First-principles data

Calculations on ordered In0.25Ga0.75P0.25As0.5Sb0.25 (P1) with DFT (PBEsol) yield a volume of 25 Å³ per atom.